Computed values

C16 Zr2Ni in I4/mcm, +0.75% uniaxial strain along [110]; hybrid DFT (HSE06); DOS near E_F (about ±0.2 eV): 0.639 states/eV per atom; E(ε) − E(0): 0.096 meV/atom; uniaxial normal stress (compression negative): 0.170 GPa
MgCdSe2 in Pmmn; DFT (PBEsol); atomic volume: 21 A^3/atom
α-Zn2V2O7 in C2/c; DFT (r2SCAN); ΔE_f: -2.2 eV per atom
Al2Ca3Se6 in R3; B3PW91; calculated energy gap: 3.0 eV
Ir2Pt3RhTi2 in Fmmm; hybrid DFT (HSE06); DOS near E_F (about ±0.4 eV): 0.385 states/eV per atom; VRH shear modulus G: 173.3 GPa; Hill Young's modulus E_H: 434.3 GPa; maximum phonon frequency at Γ (simulation cell): 247.3 cm^-1; energy of mixing ΔE_mix (reference states: TiIrPt2 and TiIrRh2, both in space group P4/mmm): -25.60 meV/atom; Voigt-Reuss-Hill Poisson ratio ν_VRH: 0.253
Bi4S3Sb2 in P-3m1; rVV10; min. optical phonon freq. at Γ (imag. as negative): -53.74 cm^-1
Li2PtO3 (lithium platinate) in C2/m, +1.5% uniaxial strain parallel to [100]; PET-OMAD-S (machine-learned potential); atomic volume: 9 A^3/atom
AgBiBr2Cl4Fr2 in I4/mmm; DFT (PBEsol); static relative permittivity: 13
ScSbS2 in P1; PET-MAD-S 1.6 (machine-learned potential) (remark: doubtful); bulk modulus B_0: 34 GPa
Cd2Zn2Se3Te in Cm; PET-OMAD-S (machine-learned potential); VRH shear modulus G: 19.50 GPa; Hill Young's modulus E_H: 52.05 GPa; Voigt-Reuss-Hill Poisson ratio ν_VRH: 0.334; speed of sound (longitudinal, polycrystalline): 3.732 km/s; transverse elastic wave velocity in the polycrystal: 1.862 km/s; θ_D from the mean sound velocity: 208.4 K
Gd2Si2O7 (gadolinium pyrosilicate) in C2/m, +1.5% biaxial (100) strain at constant perpendicular cell length; rigid-ion Morse (force field); E(ε) − E(0): 4.864 meV/atom; average in-plane stress (tensile positive): 3.683 GPa
CuGePTe in R3m; HSEsol; min. optical phonon freq. at Γ (imag. as negative): 51.76 cm^-1